At the PBEsol ΔSCF on r2SCAN geometries level, an N atom (bonded to 3 Ti at 2.07 to 2.24 Å and 2 Hf at 2.09 to 2.23 Å; 0.0 Å from the defect's centre; 1.5 Å outside the electrode's outer plane that the polarization points towards) at an O vacancy (1.5 Å outside the electrode's outer plane that the polarization points towards) in a stack of orthorhombic-phase Hf<sub>0.5</sub>Zr<sub>0.5</sub>O<sub>2</sub> with TiN(111) top and bottom electrodes and 5.6 O atoms added per nm² (remark: atoms' shifts narrowly missed their lab check; one small model of the interface; the oxide has a head-to-head domain wall; includes a wider rearrangement of the stack; atoms move off their sites) shows a N 1s BE (vs. E<sub>F</sub>, calibrated to one measured line) of 397.39 eV, a N 1s core-level shift relative to the mean binding energy inside the defect-free electrode of 0.15 eV, a N 1s ΔBE (initial-state part, ref. mean BE inside the electrode without the defect) of -0.09 eV and a final-state contribution to the N 1s core-level shift relative to the mean line inside the electrode without the defect of 0.24 eV.

At the DFT-r2SCAN level, B on N's site in BN (space group F-43m) (net spin 0 μB at charge +4 and 1 μB at charge +3) (remark: one charge is never the lowest (negative U); an unsure charge correction; this method missed its lab check) shows a charge-state transition level (3+/4+) referenced to the VBM of 0.06 eV and a charge-state transition level (3+/4+) under the CBM of 4.94 eV.

According to r2SCAN on HSE06 geometries, Ni at the Mg position (Ni<sub>Mg</sub>) in MgO (magnesium monoxide) (charge -1, spin 1/2, about D2h symmetry, nucleus: Ni with 6 O at 2.15 to 2.26 Å, part of the defect and with the most spin) (remark: transition-metal guests' couplings missed their lab check; the orbital term is left out, and may be large) has an axial nickel-61 hyperfine coupling constant b (convention A∥ = a + 2b) of -93.5 MHz.

At the RPBE on r2SCAN geometries level, Re in solid solution in Mo<sub>3</sub>Al (space group Pm-3n) (rich limits from the elemental reference phases or the onset of spontaneous vacancy formation, neglecting secondary compound phases) (remark: the same calculation in r2SCAN missed its lab check; this route is in doubt) shows an activation energy for Mo-vacancy-mediated diffusion at equilibrium under Mo-rich conditions, referenced to the most stable site of 6.19 eV and an activation energy for Mo-vacancy-mediated diffusion at equilibrium under Al-rich conditions, referenced to the most stable site of 5.89 eV.

According to r2SCAN+rVV10, the reaction Mg-O + HF → Mg-F + H-O of one molecule with one Mg-O bond in CaMgSi<sub>2</sub>O<sub>6</sub> in the amorphous state (at one 2 Å bond picked for a low transition state, with the attacked Mg bonded to 5 O, and the leaving O to 1 Si, 2 Mg and 1 Ca at angles of 93°, 113° and 118° to the bond) (remark: a learned potential made the glass; the molecule splits at another bond first; the attacked bond doesn't fully break) has a calculated HOMO–LUMO gap of the product cell at Γ of 4.63 eV.

According to DFT-HSE06, Sc on Hf's site next to Ti on Hf's site in HfZrO4 (space group Pc) (polar orthorhombic phase, Hf and Zr in alternate (001) planes, charge 0, spin 1/2, about C1 symmetry, nucleus: Ti with 7 O at 1.86 to 2.34 Å, part of the defect, 2.16 Å from the atom with the most spin) (remark: transition-metal guests' couplings missed their lab check; a lower, rearranged state exists; much of the isotropic part may be the PAW potential's error; the orbital term is left out, and may be large) has a ⁴⁷Ti isotropic hyperfine coupling constant of 2.75 MHz.

According to r2SCAN+rVV10, the reaction Si-N + H2S → Si-SH + H-N of one molecule with one Si-N bond in Si<sub>2</sub>N<sub>2</sub>O in the amorphous state (one 1.87 Å bond taken as a low-TS, low-product site, its attacked Si bound to 1 O and 3 N and its leaving N bound to 3 Si at 89° and 153° to the bond) (remark: barely checked against measurements; a learned potential made the glass; probably about 0.2 eV too low, to judge by coupled cluster on molecules; a higher saddle may lie on the way) has a transition-state energy relative to the gas-phase molecule and pristine glass of 1.45 eV and a barrier height from the molecule's lowest-energy configuration adjacent to the bond of 1.07 eV.

At the LAK on r2SCAN+rVV10 geometries level, Fe-doped 2H-WS<sub>2</sub> (P63/mmc) with 4.17% of W sites substituted (7.7×10²⁰ cm⁻³) (bulk layered crystal, charge-neutral dopants in a periodic supercell, lattice of the undoped host from r2SCAN+rVV10, local symmetry -6m2, spin-orbit omitted) (remark: not checked against measurements; another form is close in energy, and other methods may prefer it; the valence band edge is ill-defined) shows an average energy of the next-to-lowest minority-spin Fe d band within the conduction band, from the valence band edge of 2.08 eV, a minimum of the second-lowest minority-spin Fe d-derived conduction-band level relative to the valence band maximum of 1.98 eV, a top of the second-lowest minority-spin d level of Fe in the conduction band relative to E<sub>V</sub> of 2.15 eV, a filling of the second minority-spin Fe d level counted up from the lowest, in the conduction band of 0.0 % and a Fe share of the second-lowest minority-spin Fe d level in the conduction band of 45 %.

At the LAK ΔSCF on r2SCAN geometries level, an O atom (neighbours In at 2.05 Å (which has 5 O), In at 2.09 Å (5 O), In at 2.19 Å (6 O); 2.8 Å from the defect) at interstitial H (charge -1; as H on metal; nearest metals Ga at 1.6 Å, In at 2.3 Å, In at 2.9 Å, In at 3.5 Å and In at 3.6 Å) in amorphous ternary oxide containing indium and gallium in a mole ratio of 2 to 1 (remark: not checked against measurements; a learned potential made the glass; usually not the lowest form at this charge; includes a lasting rearrangement of the glass; without the cell's charged background, about 0.2 eV higher per unit of positive charge) shows a ΔE<sub>B</sub>(O 1s) with respect to the pristine-film O average of -0.68 eV.

At the HSE06 on r2SCAN geometries level, an O atom (bonded to 1 In and 2 Ga; 3.65 Å from the defect) at interstitial H (charge +1; as a hydroxyl; nearest metals In at 2.5 Å, Ga at 2.5 Å, Ga at 2.7 Å, Ga at 3.1 Å and Ga at 3.1 Å) in amorphous ternary oxide containing indium and gallium in a mole ratio of 1 to 1 (remark: such values missed their lab check; a learned potential made the glass; includes a lasting rearrangement of the glass) shows a C_Q(¹⁷O) of 5.84 MHz.

At the r2SCAN+rVV10 level, the etch step *SbH2 + *SbH → *Sb + SbH3(g) (SbH3 forming from SbH2 and a neighbouring SbH; once the site has reacted with 3 HBr) on bare GaSb(110) (1.58 nm² cell) (remark: other bonds change too; the initial surface may have a lower form) shows a ΔZPE (separated products minus reactants) of -0.04 eV.

According to r2SCAN+rVV10, the band of the C-H stretch of CH3 bonded to Al and Mo (the higher in wavenumber of 2 such; one mode per cell) at the reacting site after the step AlMe3 → AlMe2* + Me* on clean (110) surface of molybdenum (cell covering 1.1 square nanometres) (remark: such values missed their lab check in r2SCAN+rVV10; the product may have lower forms) has a band position (harmonic approximation) of 3014 1/cm, a ν<sub>anh</sub> (Morse estimate) of 2883 1/cm and a harmonic frequency with H replaced by D of 2192 1/cm.

At the RPBE//r2SCAN+rVV10 level, the reaction O-Ru(C5H5)* + O3 → O-Ru(C5H5O3)* (oxidant's insertion; following O-H* + RuCp2 → O-Ru(C5H5)* + CpH; the grafted Ru is bonded to one O and one OH of the surface) on α-cristobalite SiO<sub>2</sub>(101) surface with a single-silanol density of 4.9 nm⁻² (cell cross-section 1.63 nm² parallel to the surface) (remark: not checked against measurements; a barrierless path may exist; a spin crossing wasn't calculated; its electronic state is in doubt; one determinant describes ozone poorly; the surface has already gained unpaired spins) shows a forward activation energy, maximum minimum-to-transition-state rise of 0.86 eV.

According to transition-state theory on r2SCAN+rVV10 with PBEsol's prefactor, a single In adatom at a close-packed step of Ta(110) (remark: this method missed its lab check on barriers; the program warned about an electronic state; the slab's magnetism may be an artefact) has a downhill hop rate across the step edge, per path, 25 °C of 31 s⁻¹, a downhill hop rate across the step edge, per path, 100 °C of 4400 s⁻¹, a downhill hop rate across the step edge, per path, 250 °C of 1.2e+06 s⁻¹ and a downhill hop rate across the step edge, per path, 400 °C of 2.8e+07 s⁻¹.

According to r2SCAN on r2SCAN+rVV10 geometries, the reaction Se-Se + H2S → Se-SH + H-Se of one molecule with one Se-Se bond in GeSe<sub>2</sub> in the amorphous state (scissile homonuclear Se–Se bond of 2.34 Å, picked for low TS energy, attacked Se bound to 1 Se and 1 Ge, leaving Se bound to 1 Se and 1 Ge at an angle of 102° to the bond) (remark: not checked against measurements; a learned potential made the glass) has an energy of the pre-reaction complex relative to the gas-phase molecule and the bare glass of 0.09 eV.

According to LAK ΔSCF on r2SCAN geometries, an O atom (neighbours Ga at 1.91 Å (which has 4 O), Zn at 2.01 Å (3 O), Zn at 2.01 Å (4 O), Zn at 2.01 Å (4 O); 2.94 Å from the defect) at an O vacancy holding one H (charge +1; as H on metal; the missing O was bonded to 1 Ga and 3 Zn; nearest metals Zn at 1.7 Å, Zn at 2.3 Å, Zn at 2.5 Å, Zn at 2.6 Å and Ga at 3.3 Å) in amorphous ternary oxide containing gallium and zinc in a mole ratio of 1 to 2 (remark: not checked against measurements; a learned potential made the glass; includes a lasting rearrangement of the glass; without the cell's charged background, about 0.2 eV higher per unit of positive charge) has a ΔE<sub>B</sub>(O 1s) with respect to the pristine-film O average of 0.18 eV.

At the transition-state theory with Eckart tunneling on ωB97M-V//ωB97X-D3(BJ) level, IrCl(CO)<sub>2</sub> + SiH<sub>2</sub>Cl<sub>2</sub> → Ir(SiH<sub>2</sub>Cl)Cl<sub>2</sub>(CO)<sub>2</sub> (gas phase, oxidative addition) (remark: this method missed its lab check on rates; overstated, as the saddle lies below the reactants; may be far slower at low pressure) shows a log10 P<sub>rxn</sub> (per collision, T = 100 °C, high-pressure limit) of -1.3, a log10 P<sub>rxn</sub> (per collision, T = 200 °C, high-pressure limit) of -2.3 and a log10 P<sub>rxn</sub> (per collision, T = 300 °C, high-pressure limit) of -2.9.

According to transition-state theory on rev-vdW-DF2//r2SCAN+rVV10, the etch step (*Ge)GeF3 → *GeF + GeF2(g) (GeF2 leaving) on Ge(111) with a single hydrogen atom chemisorbed on each first-layer germanium atom (computational cell spanning 1.25 nm² in the surface plane) (remark: r2SCAN+rVV10 missed its lab check on barriers) has a base-10 logarithm of the rate constant k (s⁻¹) for crossing the activation barrier at 25 °C of -1.7, a base-10 logarithm of the rate constant k (s⁻¹) for crossing the activation barrier at 250 °C of 4.6 and a base-10 logarithm of the rate constant k (s⁻¹) for crossing the activation barrier at 600 °C of 8.0.

According to optB88-vdW//rev-vdW-DF2, the reaction MoO2Br* → MoO2* + Br* on Mo/Si-terminated tetragonal MoSi2(110) (remark: this method puts whole depositions too far uphill) has an energy change of the surface reaction, each species adsorbed on its own of 0.06 eV.

At the r2SCAN+rVV10 + harmonic transition-state theory on rescaled r2SCAN geometries and vibrations level, P diffusing interstitially in Ni<sub>2</sub>Si (dinickel silicide) (space group Pnma) (in its stable configuration P displaces Si and occupies its site, along [010], where diffusion is fastest) (remark: not checked against measurements; the lowest interstitial has a host atom off its site, which may take a high barrier to reach; in the undisturbed crystal it would dissolve less, bind to vacancies more strongly and perhaps move faster; the small cell strains the saddle, raising its energy; most of the impurity would be trapped at vacancies, so a measured diffusivity would be lower; reaching this path from the most stable site may cost more) shows a log10 of the diffusion coefficient in m²/s at 100 °C of -18.2, a log10 of the diffusion coefficient in m²/s at 400 °C of -12.8, a log10 of the diffusion coefficient in m²/s at 800 °C of -10.3, a diffusion activation energy Q (from the slope of the Arrhenius plot at 400 °C) of 0.90 eV and a log10 of the diffusion pre-exponential factor D<sub>0</sub> (m²/s) at 400 °C of -6.1.

According to ωB97M-V/C-PCM//B3LYP-D4 with no outer waters and a literature proton hydration energy, the acid dissociation [Sr(C<sub>4</sub>H<sub>4</sub>O<sub>6</sub>)(H<sub>2</sub>O)<sub>6</sub>] ⇌ [Sr(C<sub>4</sub>H<sub>4</sub>O<sub>6</sub>)(OH)(H<sub>2</sub>O)<sub>5</sub>]⁻ + H⁺ in water (ligand, in any protonation state: L-tartrate) (remark: the same calculation in ωB97M-V/SMD missed its lab check) has an acidity constant pK_a at 25 °C of 18.3.

At the r2SCAN with semicore states level, an O atom (bonded to 1 In and 2 Ga at 1.97 to 2.07 Å) in amorphous phase of In-Ga-Zn-O with 1:4:1 cation stoichiometry (undefected host, quenched structure no. 5) (remark: such values missed their lab check; a learned potential made the glass) shows a C_Q(¹⁷O) of 3.23 MHz.

At the transition-state theory on rev-vdW-DF2 level, a single Y adatom on bare θ-TaN(0001), ending in Ta (remark: the same calculation in r2SCAN+rVV10 missed its lab check on barriers) shows a jump rate per path along the easiest diffusion direction at 25 °C of 3e+10 s⁻¹ and a jump rate per path along the easiest diffusion direction at 100 °C of 6.8e+10 s⁻¹.

At the optB88-vdW//rev-vdW-DF2 level, atomic H adsorbed on Ru(10-15) precovered with 1.8 dmbd per nm² (1.69 nm² cell, dmbd: 2,3-dimethylbutadiene) (remark: the same calculation in rev-vdW-DF2 missed its lab check on clean surfaces; the clean surface's cell may differ in width) shows an E<sub>ads</sub> − E<sub>ads</sub>(clean surface), positive if weaker of 0.01 eV.